First-principles data

crystal & system & method & remark & Fermi level above E_V at which the stable charge state changes between +2 and +1, for a hydrostatic volume change of -1.5% [eV] & Fermi level above E_V at which the stable charge state changes between +2 and +1, for a hydrostatic volume change of +1.5% [eV] & defect level E(+2/+1) − E_v, (001) biaxial strain of -2% [eV] & defect level E(+2/+1) − E_v, (001) biaxial strain of +2% [eV] & thermodynamic transition level (+2/+1) relative to the valence band maximum, uniaxial stress along [100] giving -1% strain, energetically preferred orientation [eV] & thermodynamic transition level (+2/+1) relative to the valence band maximum, uniaxial stress along [100] giving +1% strain, energetically preferred orientation [eV] \\
\hline
4H-silicon carbide & P–F complex (P_C–F_C), ground-state configuration in each charge state & DFT-HSE06 & not checked against measurements & 2.449 & 2.377 & 2.083 & 2.539 & 2.338 & 2.433 \\